Computed values

According to DFT-LDA, SrSnS3 (space group Pm-3m) (under 12 GPa) has a compression modulus of 121 GPa. At the r²SCAN level, AuPd4In (space group Cmmm) shows a compression modulus of 162 GPa. At the PET-OMat-S (machine-learned potential) level, Cu3Co4Ni5 (space group Pmm2) shows a softest optical mode frequency at q = 0 (negative if unstable) of 101.7 1/cm. According to GGA-PBEsol, YHfN2 (space group R-3m) has an average DOS within approximately ±0.2 eV of the Fermi level of 0.216 states/eV per atom and an average Fermi velocity of 8.999 10⁵ m/s.